DFT results

crystal & system & method & remark & nearest surface Al distance from adsorbate H [Å] \\
\hline
atomic H adsorbed on Al-terminated RuAl(100) precovered with 1.9 tmm per nm² & 1.07 nm² cell, tmm: trimethylenemethane & rev-vdW-DF2 & - & 1.62 \\
atomic H adsorbed on Al/Sc-terminated Al3Sc(111) precovered with 16.4 Al per nm² & 1.16 nm² cell & rev-vdW-DF2 & the surface itself rearranges & 1.60 \\